Simulation summary

carbon substituted for silicon at the (113) twin boundary in C54-structured TiSi₂, solute coverage of one atom per 0.72 nm², a < b < c setting; GGA-PBEsol (remark: not checked against measurements; the solute relaxes over 1 Å off that site); segregation energy from a substitutional site in bulk TiSi2 (negative if bound) (most stable site): -1.90 eV
Al substituting for Si at the coincidence interface of C54 TiSi2(001) with Si-terminated 3C-SiC(111), one solute per 0.59 nm² of interface, 3:7 surface-cell match, rotation angle 10.7°, SiC under 1.6% and 1% in-plane strain, a shortest, c longest; r²SCAN (remark: not checked against measurements; an idealized interface, with no sites tried inside the SiC); segregation energy from a substitutional site in bulk TiSi2 (negative if bound) (most stable site): -0.84 eV